First-principles data

1. SrCa2Zn2 (space group C2/m), Na incorporated on the Sr sublattice, on 1 of 5 sublattice sites: PET-MAD-S 1.6 (machine-learned potential) substitution energy 0.29 eV
2. WRh (space group Pmma), (100) surface, 13.2 Å film: r²SCAN surface energy 2.57 J m-2